Within PBEsol, a Ti2CuAl(110) slab (space group Pmmm, No. 47) (4.7-Å-thick slab) is found to have an electronic density of states near the Fermi level (within about 0.2 eV) of 1.384 states/eV per atom. a TiNbO4(100) slab (space group Cmmm, No. 65) (9.9-Å-thick slab) was studied in PBEsol, where its electronic density of states near the Fermi level (within about 0.2 eV) equals 0.440 states/eV per atom. Within AM05, a (10-10) surface slab of Mg2PtSi (around 7 Å in thickness, indices relative to the ordered structure's axes, outermost Mg exchanged for In) is found to have an electronic density of states near the Fermi level (within about 0.2 eV) of 0.434 states/eV per atom. A (111) surface slab of NiAg3 (with a thickness of about 9 Å) was studied in r2SCAN (remark: doubtful), where its electronic density of states near the Fermi level (within about 0.2 eV) equals 0.479 states/eV per atom. Within r2SCAN, the (110) surface of TaVC2 (space group P4/mmm) (10.8 Å film) is found to have an electronic density of states near the Fermi level (within about 0.2 eV) of 0.515 states/eV per atom. Within PBEsol, an InSn(010) slab (space group Cmme, No. 67) (9.3-Å-thick slab) is found to have an electronic density of states near the Fermi level (within about 0.2 eV) of 0.505 states/eV per atom. Within r2SCAN, a Li2AuGa(110) slab (space group F-43m, No. 216) (6.5-Å-thick slab) is found to have an electronic density of states near the Fermi level (within about 0.2 eV) of 0.392 states/eV per atom. an alpha-aluminum(111) slab (9.3-Å-thick slab) was studied in LDA, where its electronic density of states near the Fermi level (within about 0.2 eV) equals 0.481 states/eV per atom.